DFT results

- Sr₃GeO₄(O₂) [Cmc2₁]: r2SCAN+rVV10 density 4.77 g/cm3, E_hull (compound itself excluded from the hull) 68 meV/atom, cohesive energy 5.25 eV atom⁻¹
- SrV₁₁As₈O₃₅ [P4]: r2SCAN+U density 4.03 g/cm3, E_hull (compound itself excluded from the hull) 36 meV/atom
- Tl₂CuVSe₄ [Fddd], (011) surface plane: r2SCAN+rVV10 surface energy γ 0.24 J m⁻²
- CaYAlTiO₆ [Pc]: r2SCAN meta-GGA V/N 10.6 Å³/atom
- Y₄Rh₃Pt₉ [Pm3̄n], interstitial B (Bᵢ): r2SCAN meta-GGA B binding energy (one added atom) 2.14 eV, change in cell volume induced by one extra boron atom 7.3 Å^3, B-induced change in net cell magnetic moment (one atom added) 0.00 Bohr magnetons
- MnAs₂O₆ [P6₃/mcm]: r2SCAN+U maximum local magnetic moment 4.37 Bohr magnetons, magnetization 0.00 T, min(E_non-FM) − EFM -3 meV per magnetic atom
- LiLaTiO4 [P4/nmm]: r2SCAN meta-GGA E_f -3.31 eV atom⁻¹
- antiperovskite Mg₃BiN: HSE06 hybrid DFT calculated minimum direct band gap 1.47 eV, calculated fundamental gap including spin–orbit effects 0.80 eV